orthorhombic PbSiC (Imm2)
functional: DFT-PBEsol
volume: 19 Å³/atom